trigonal ordered Sn0.5Si0.5C in No. 156 (ε_biax = -1.2% in the (0001) plane) was studied in GGA-PBEsol, where its hole eff. mass (directional harmonic avg.) equals 0.453 mₑ.